1. Hf2TaSnS8 (P3m1), Ti substituting for Hf (site 2 of 2), 1 in 8: MS0 (remark: doubtful: it includes the strain energy of another functional's geometry) ΔE_sub 0.75 eV
2. monoclinic ordered Mg0.2Hg0.8Te (Cm, #8), Sb_Te center (site 5 of 5), 1 of 15 replaced: r2SCAN+D3(BJ)+SOC (remark: doubtful: it includes the strain energy of another functional's geometry) ΔE_sub 1.08 eV
3. trigonal Bi3Te2S (P-3m1, #164), Mg_Bi center (next to 6 Te), 1 of 18 replaced: DFT-r2SCAN (remark: doubtful: it includes the strain energy of another functional's geometry) ΔE_sub -1.37 eV
4. c-sodium tetraselenophosphate, Te_Se center, 1 of 16 replaced: DFT-HSE06 ΔE_sub 0.58 eV
5. TlSe-type In0.5Ga0.5Te, Ni_In center, 1 of 8 replaced: SCAN+rVV10 (remark: doubtful: it includes the strain energy of another functional's geometry) ΔE_sub 2.52 eV
6. trigonal Pt2Si (diplatinum silicide) (P31m, #157), Nb_Pt center (11-fold site), 1 of 18 replaced: PET-MAD-S 1.6 (machine-learned potential) ΔE_sub 0.08 eV
7. BaMgAsH (P3m1), Se substituting for As, 1 in 9: rev-vdW-DF2 (remark: doubtful: it includes the strain energy of another functional's geometry) ΔE_sub 0.13 eV
8. cubic La3Sb (Pm-3m, #221), Ge_Sb center, 1 of 8 replaced: DFT-HSE06 ΔE_sub 1.18 eV
9. orthorhombic Sc3Cu2Ga3 (Cmcm, #63), Ge_Ga center (10-fold site), 1 of 18 replaced: DFT-PBEsol ΔE_sub -0.41 eV
10. ZrNiSi (Imm2), Nb substituting for Zr (site 1 of 2), 1 in 8: TM (remark: doubtful: it includes the strain energy of another functional's geometry) ΔE_sub 0.56 eV
11. monoclinic Ru3Rh2CoAl6 (C2/m, #12), Pt_Ru center (site 1 of 2), 1 of 6 replaced: DFT-r2SCAN ΔE_sub -1.08 eV
12. rhombohedral Sc2VAlO6 (R3, #146), Si_Al center, 1 of 4 replaced: DFT-r2SCAN ΔE_sub 1.78 eV
13. orthorhombic ordered LaZn2Ga0.5Al1.5 (C222, #21), Hf_La center, 1 of 6 replaced: r2SCAN+SOC (remark: doubtful: it includes the strain energy of another functional's geometry) ΔE_sub 2.33 eV
14. cubic Ag4TeO4S (P213, #198), C_S center, 1 of 4 replaced: r2SCAN+D3(BJ)-ATM ΔE_sub 4.23 eV
15. trigonal Sn3Ge3Se5Te (P3m1, #156), Sb_Sn center (site 2 of 3), 1 of 9 replaced: vdW-DF3-opt1 (remark: doubtful: it includes the strain energy of another functional's geometry) ΔE_sub 1.07 eV
16. rhombohedral VSnO2 (R-3m, #166), In_Sn center, 1 of 7 replaced: DFT-HSE06 (remark: doubtful: the cell isn't fully relaxed) ΔE_sub -0.59 eV
17. hexagonal Ti2SiN (P63/mmc, #194), Sn_Si center, 1 of 8 replaced: vdW-DF2 (remark: doubtful: it includes the strain energy of another functional's geometry) ΔE_sub 1.03 eV
18. tetragonal LaYCu2O2Te2 (P4mm, #99), I_Te center (site 1 of 2), 1 of 8 replaced: r2SCAN+D3(BJ) ΔE_sub 0.63 eV
19. trigonal Pd2Si (palladium silicide) (P31m, #157), Rh_Pd center (4-fold site), 1 of 18 replaced: DFT-PBEsol ΔE_sub -0.06 eV
20. rhombohedral Pd2Sn4Sb (R-3m, #166), Co_Pd center, 1 of 8 replaced: r2SCAN+rVV10 (remark: doubtful) ΔE_sub 1.25 eV
21. tetragonal AgCu2Al4 (I4mm, #107), Mn_Cu center (next to 8 Al and 4 Cu), 1 of 10 replaced: PET-OMat-S (machine-learned potential) ΔE_sub -0.08 eV
22. Yb2CdS4 (I41/amd), Bi substituting for Cd, 1 in 4: MACE-MPA-0 (machine-learned potential) ΔE_sub -0.90 eV
23. monoclinic ordered Rb1.5K0.5AgSb (Pm, #6), Ge_Sb center (site 2 of 2), 1 of 8 replaced: DFT-PBEsol ΔE_sub 1.68 eV
24. orthorhombic Sc3Te4 (Pbam, #55), I_Te center (4-fold site), 1 of 16 replaced: DFT-r2SCAN ΔE_sub 0.28 eV
25. Hf3InN (Cmcm), Sn substituting for In, 1 in 6: DFT-HSE06 ΔE_sub -0.37 eV
26. monoclinic SrPt4As6 (C2/c, #15), S_As center (site 1 of 3), 1 of 24 replaced: DFT-PBEsol ΔE_sub 0.38 eV
27. KLiZnO2 (C2/m), Fe substituting for Zn, 1 in 6: DFT-PBEsol ΔE_sub 1.45 eV
28. monoclinic Hg3Zn4Te7 (Cm, #8), Ag_Zn center (site 1 of 4), 1 of 12 replaced: DFT-PBEsol ΔE_sub 0.91 eV
29. Mn5Si3-type Zr5Si3 (P63/mcm), As substituting for Si, 1 in 12: DFT-r2SCAN ΔE_sub -0.74 eV
30. orthorhombic perovskite zinc metagermanate, Pd_Ge center, 1 of 8 replaced: r2SCAN+rVV10+SOC ΔE_sub 4.23 eV
31. tetragonal Ca2Pt4Al3Si (P-4m2, #115), Ga_Al center (5-fold site), 1 of 12 replaced: SevenNet-0 (machine-learned potential) ΔE_sub 0.34 eV
32. orthorhombic CaCuIn2 (Cmcm, #63), Sr_Ca center, 1 of 8 replaced: PET-OMat-S (machine-learned potential) ΔE_sub 0.14 eV